First-principles data

transition-state theory on r2SCAN+rVV10 (no better than guessing on published processes) run on bare Cu(111) vs. a-Ta2O5 (4.7 OH/nm²), initial uptake of tetraisopropoxohafnium with no inhibitor, precursor at 10 Pa (remark: this method missed its lab check on sticking probabilities; first steps on ideal surfaces, not a film's selectivity; one patch of a glass that a learned potential made; the slab has a lower form; this approach missed its lab check on selectivity; uptake on Cu(111) may be too high; uptake on Ta2O5 may be too high) finished: log10 of the uptake rate on Cu(111) over that on Ta2O5 (150 °C) = 0.0, log10 of the uptake rate on Cu(111) over that on Ta2O5 (250 °C) = 0.0, log10 of the uptake rate on Cu(111) over that on Ta2O5 (350 °C) = -0.1